clean ruthenium (0001) versus OH-terminated amorphous SiO2 (4.1 OH/nm²), initial uptake of RuO4 after the inhibitor butylphosphonic acid (100 Pa; a full layer wherever it stays), p_precursor = 10 Pa by transition-state theory on optB88-vdW//r2SCAN+rVV10 (no better than guessing on published processes) (remark: r2SCAN+rVV10 missed its lab check on sticking probabilities; first steps on ideal surfaces, not a film's selectivity; one patch of a glass that a learned potential made; the slab has a lower form; this approach missed its lab check on selectivity; uptake on Ru(0001) may be too low) → log10[uptake rate on Ru(0001) / uptake rate on SiO2] at 250 °C 1.2